DFT results

DFT (r2SCAN) gives Rh at the Σ13 (431)[-111] symmetric tilt grain boundary in bcc Mo (substituting for Mo 1.7 Å from the boundary plane, one solute atom per 1.01 nm²) (remark: this method missed its lab check) an E_seg vs. substitutional solute in bulk Mo (E_seg < 0: segregation favored) of -0.65 eV.